DFT-r2SCAN predicts that RbGaO2 (space group I-42d) has a calculated minimum direct band gap of 3.84 eV.
DFT-HSE06 gives Rb4ZnBeO4 (space group I222) a calculated minimum direct band gap of 3.80 eV and a ρ of 4.41 g/cm3.
DFT-HSE06 gives AuAlTe2 (space group Ibam) a calculated minimum direct band gap of 1.53 eV.
DFT-HSE06 gives Sr2ZrTeO6 (space group C2/m) a calculated minimum direct band gap of 2.84 eV.
DFT-HSE06 gives Tl4CaBr6 (space group C2/m) a calculated minimum direct band gap of 3.74 eV.
r2SCAN+U predicts that Zn3WO6 (space group R3) has a calculated minimum direct band gap of 3.06 eV.
DFT-PBEsol gives Pb2DyTaO6 (space group C2) (remark: 4f levels left out) a calculated minimum direct band gap of 2.85 eV.
DFT-HSE06 predicts that ZnGaON (space group Pmn2_1) has a calculated minimum direct band gap of 2.63 eV.
DFT-HSE06 gives Na5I3Br2 (space group Immm) a calculated minimum direct band gap of 4.53 eV.
DFT-HSE06 gives MgTi5As2O16 (space group Cmmm) a calculated minimum direct band gap of 3.29 eV.
DFT-r2SCAN gives CaLaH5 (space group R-3m) a calculated minimum direct band gap of 2.07 eV.
HSE06+D3 gives TlInSe2 (space group I4/mcm) a calculated minimum direct band gap of 0.93 eV, a ρ of 7.46 g/cm3 and an E_hull (compound itself excluded from the hull) of -48 meV atom⁻¹. In the lab, TlInSe2 (I4/mcm) shows a smallest direct gap of 1.36 eV (TlSe type, single crystal, forbidden direct transition fit, optical absorption) and a density of 7.18 g/cm³ (tetragonal, single crystal, 293 K).